{"formula": "a-InGaZnO4", "case": "O atom (neighbours Zn at 2.09 Å (which has 3 O), In at 2.10 Å (6 O), In at 2.25 Å (5 O), In at 2.33 Å (6 O); 2.57 Å from the defect) at an O vacancy (charge 0; the missing O was bonded to 1 In, 1 Ga and 2 Zn; nearest metals Zn at 1.5 Å, Ga at 2.0 Å, Zn at 2.3 Å, In at 2.9 Å and Ga at 3.3 Å)", "xc": "LAK on r2SCAN geometries", "remark": "such values missed their lab check; a learned potential made the glass", "NQCC C_Q for ¹⁷O [MHz]": 1.91, "EFG asymmetry parameter η": 0.17}